Calculated properties

Calculations on the thermal Ni(iPr-dad)2/H₂ ALD process for Ni on Ni(111) (doses: 10 Pa for 2 s then 100 Pa for 10 s, with 5 s purges, iPr-dad: 1,4-diisopropyl-1,4-diazabutadiene) with a mean-field microkinetic model on r²SCAN+rVV10//rev-vdW-DF2 (worse than guessing on published processes) (remark: this model missed its lab check; the model has no sink for the precursor's carbon, so any that stays limits growth; no sign that the precursor is stable) yield a T_max of the ALD window (temperature scan from 50 to 400 °C) of 400 °C.
Calculations on Rh growth on Rh(211) by thermal ALD with successive exposures to Rh(hexafluoroacetylacetonate)(CO)₂, O₂ and H₂ (doses: 10 Pa for 2 s then 100 Pa for 10 s then 100 Pa for 10 s, with 5 s purges, hfac: hexafluoroacetylacetonate) with a mean-field microkinetic model on rev-vdW-DF2 (worse than guessing on published processes) (remark: this model missed its lab check; every site acts as a step edge in the model; the precursor already loosens a ligand as it lands; the model has no sink for the precursor's carbon, so any that stays limits growth; no sign that the precursor is stable; saturation is unsure, as dense layers rebuild the surface; the precursor may go on decomposing, so the real window may end far lower; the film may be impure) yield a T_max of the ALD window (temperature scan from 50 to 400 °C) of 400 °C.
Calculations on ruthenium thermal ALD on Ru(101̄1), metal precursor Ru(C5H4C2H5)2, co-reactant N₂H₄ (doses: 10 Pa for 2 s then 100 Pa for 10 s, with 5 s purges) with a mean-field microkinetic model on rev-vdW-DF2 (worse than guessing on published processes) (remark: this model missed its lab check; the model has no sink for the precursor's carbon, so any that stays limits growth; no sign that the precursor is stable; rests on which adsorbates are assumed to crowd each other; the precursor may go on decomposing, so the real window may end far lower; the film may be impure) yield a T_max of the ALD window (temperature scan from 50 to 400 °C) of 400 °C.
With a mean-field microkinetic model on optB88-vdW//rev-vdW-DF2 (worse than guessing on published processes), we obtain for thermal ALD of RhAl on Al/Rh-terminated RhAl(110) from [RhCl(CO)2]2, then Al(N(CH3)2)3, then H2 (doses: 10 Pa for 2 s then 100 Pa for 10 s then 100 Pa for 10 s, with 5 s purges) (remark: this model missed its lab check; the window may not be saturated; growth from the precursor alone may be false; the model has no sink for the precursor's carbon, so any that stays limits growth; no sign that the precursor is stable; near this end, the cycles swing, perhaps falsely, and their mean is taken) a T_max of the ALD window (temperature scan from 50 to 400 °C) of 125 °C.